DFT results

| Compound | System | Theory | Remark | Result |
|---|---|---|---|---|
| a-Ga-Zn-O (cation ratio Ga:Zn = 1:5) | Zn atom (bonded to 4 O at 1.92 to 2.02 Å), undefected host, quenched structure no. 2 | r2SCAN with semicore states | such values missed their lab check; a learned potential made the glass | quadrupole coupling C_Q of ⁶⁷Zn 15.1 MHz |
| amorphous In-Zn oxide (In:Zn = 5:1) | Zn atom (bonded to 4 O at 1.86 to 2.05 Å), defect-free, quenched sample 2 | r2SCAN meta-GGA | such values missed their lab check; a learned potential made the glass | quadrupole coupling C_Q of ⁶⁷Zn 28.7 MHz; field-gradient asymmetry η 0.74 |
| non-crystalline In–Ga–Zn oxide with [In]:[Ga]:[Zn] = 2:2:1 | Zn atom (bonded to 4 O; 2.73 Å from the defect) at interstitial H (charge +1; as a hydroxyl; nearest metals Zn at 2.5 Å, Zn at 2.7 Å, Ga at 2.8 Å, In at 2.8 Å and In at 2.9 Å) | r2SCAN meta-GGA | such values missed their lab check; a learned potential made the glass | quadrupole coupling C_Q of ⁶⁷Zn 11.3 MHz; field-gradient asymmetry η 0.68 |
| underdense amorphous InGaZnO<sub>4</sub> of density 4.75 g/cm³ | Zn atom (bonded to 4 O at 1.89 to 2.03 Å), undefected host, quenched structure no. 2 | r2SCAN with semicore states | such values missed their lab check; a learned potential made the glass; the sign means little, as η is near 1 | quadrupole coupling C_Q of ⁶⁷Zn -19.7 MHz |